Calculated properties

[r²SCAN] orthorhombic MgZnO2 (Pmc2₁) doped with Mo at 3.12% of the Mg sites, i.e. 6.6×10²⁰ Mo per cm³, ordered alloy, periodic array of neutral dopants, at the undoped r2SCAN lattice, site symmetry 1, no spin-orbit coupling (remark: not checked against measurements; another form is close in energy, and other methods may prefer it): magnetic moment per impurity atom = 3 Bohr magnetons, site-projected magnetic moment of Mo = 2.34 Bohr magnetons, magnetic moment on the neighbours of Mo = 0.23 Bohr magnetons
[TASK on r²SCAN geometries] F-43m InAs host with lead incorporated at 1.56% of the indium lattice positions (2.8×10²⁰ cm⁻³), neutral dopants in a periodic supercell, lattice constants fixed at the undoped r2SCAN+rVV10 values, without SOC (remark: not checked against measurements; dopant states pin the Fermi level, so the carrier count is an estimate): magnetic moment per impurity atom = 0.78 Bohr magnetons, site-projected magnetic moment of Pb = 0.11 Bohr magnetons, magnetic moment on the neighbours of Pb = 0.30 Bohr magnetons
[LAK on r²SCAN geometries] tungsten-doped α-Ga2O3 (R-3c), 6.25% Ga-site substitution, 2.6×10²¹ cm⁻³, neutral dopants arranged periodically, fixed undoped r2SCAN cell, without spin-orbit interaction (remark: not checked against measurements): magnetic moment per impurity atom = 3 Bohr magnetons, site-projected magnetic moment of W = 2.31 Bohr magnetons, magnetic moment on the neighbours of W = 0.14 Bohr magnetons
[TASK on r²SCAN geometries] AlSb (F-43m) with 6.25% of the Al atoms replaced by Sn (1.1×10²¹ cm⁻³), neutral dopants in a periodic supercell, lattice constants fixed at the undoped r2SCAN+rVV10 values, without SOC (remark: not checked against measurements): magnetic moment per impurity atom = 0.80 Bohr magnetons, site-projected magnetic moment of Sn = 0.09 Bohr magnetons, magnetic moment on the neighbours of Sn = 0.33 Bohr magnetons
[LAK on r²SCAN+rVV10 geometries] 2H-WS2 (P63/mmc) with Fe on 4.17% of the W sites (7.7×10²⁰ cm⁻³), bulk layered crystal, periodic array of neutral dopants, at the undoped r2SCAN+rVV10 lattice, site symmetry -6m2, no spin-orbit coupling (remark: not checked against measurements; another form is close in energy, and other methods may prefer it): magnetic moment per impurity atom = 2 Bohr magnetons, site-projected magnetic moment of Fe = 3.35 Bohr magnetons, magnetic moment on the neighbours of Fe = 0.40 Bohr magnetons
[LAK on r²SCAN+rVV10 geometries] 2H-WSe2 (space group P63/mmc) with Br replacing 2.08% of the Se atoms (6.7×10²⁰ cm⁻³), ordered uncharged dopants in a bulk layered crystal, r2SCAN+rVV10-optimized lattice of the undoped material, spin-orbit effects ignored (remark: not checked against measurements): magnetic moment per impurity atom = 0.18 Bohr magnetons, site-projected magnetic moment of Br = 0.01 Bohr magnetons, magnetic moment on the neighbours of Br = 0.15 Bohr magnetons
[TASK on r²SCAN+rVV10 geometries] R3m γ-InSe with 3.12% Sn_In (Sn concentration 5.3×10²⁰ cm⁻³), bulk layered crystal, periodic array of neutral dopants, site beside 3 Se and 1 In (in its layer's upper half, along z), at the undoped r2SCAN+rVV10 lattice, site symmetry m, no spin-orbit coupling (remark: not checked against measurements; another form is close in energy, and other methods may prefer it): magnetic moment per impurity atom = 1 Bohr magnetons, site-projected magnetic moment of Sn = 0.12 Bohr magnetons, magnetic moment on the neighbours of Sn = 0.31 Bohr magnetons
[LAK on r²SCAN geometries] rutile GeO2 (P42/mnm) with Ta on 6.25% of the Ge sites (2.2×10²¹ cm⁻³), periodic array of neutral dopants, at the undoped r2SCAN lattice, no spin-orbit coupling (remark: not checked against measurements): magnetic moment per impurity atom = 0.99 Bohr magnetons, site-projected magnetic moment of Ta = 0.70 Bohr magnetons, magnetic moment on the neighbours of Ta = -0.05 Bohr magnetons